Calculations on LiHfPdAl [F-43m, cubic] with PBEsol+DMFT yield a maximum long-time d-shell magnetic moment in the paramagnetic phase of 0.016 μB and a max. d-shell μ_inst of 0.835 μB. With PBEsol+DMFT, we obtain for KPdO6Br [P312, trigonal] a maximum long-time d-shell magnetic moment in the paramagnetic phase of 0.041 μB and a max. d-shell μ_inst of 1.124 μB. With PBEsol+DMFT, we obtain for FeRh2In [Fm-3m, cubic] a maximum long-time d-shell magnetic moment in the paramagnetic phase of 3.048 μB and a max. d-shell μ_inst of 3.160 μB. Calculations on PtNiSi [F-43m, cubic] with PBEsol+DMFT yield a maximum long-time d-shell magnetic moment in the paramagnetic phase of 0.073 μB, a max. d-shell μ_inst of 0.970 μB and a QP mass enhancement of 1.190. With PBEsol+DMFT, we obtain for rocksalt TiN [Fm-3m, cubic] (sheared by +3.6% between the [001] and [110] axes) a maximum long-time d-shell magnetic moment in the paramagnetic phase of 0.075 μB, a max. d-shell μ_inst of 1.428 μB and a QP mass enhancement of 1.183. With PBEsol+DMFT, we obtain for ScTiFe4 [F-43m, cubic] a maximum long-time d-shell magnetic moment in the paramagnetic phase of 0.991 μB, a max. d-shell μ_inst of 2.045 μB and a QP mass enhancement of 2.297. Calculations on Ti2AgGa [Fm-3m] with PBEsol+DMFT yield a maximum long-time d-shell magnetic moment in the paramagnetic phase of 0.329 μB, a max. d-shell μ_inst of 1.695 μB and a QP mass enhancement of 1.403. Calculations on ordered NbW0.5Mo0.5 [C2/m, monoclinic] with PBEsol+DMFT yield a maximum long-time d-shell magnetic moment in the paramagnetic phase of 0.038 μB, a max. d-shell μ_inst of 1.752 μB and a QP mass enhancement of 1.069. Calculations on CsTiO6Br [P312, trigonal] with PBEsol+DMFT yield a maximum long-time d-shell magnetic moment in the paramagnetic phase of 0.000 μB and a max. d-shell μ_inst of 1.148 μB. Calculations on CaFe2I6 [C2/m, monoclinic] with PBEsol+DMFT yield a maximum long-time d-shell magnetic moment in the paramagnetic phase of 3.886 μB and a max. d-shell μ_inst of 3.901 μB. With PBEsol+DMFT, we obtain for HfNb2Al [P4/mmm, tetragonal] a maximum long-time d-shell magnetic moment in the paramagnetic phase of 0.137 μB, a max. d-shell μ_inst of 1.766 μB and a QP mass enhancement of 1.097. With PBEsol+DMFT, we obtain for Mn3InC [Pm-3m, cubic] a maximum long-time d-shell magnetic moment in the paramagnetic phase of 2.775 μB and a max. d-shell μ_inst of 3.143 μB.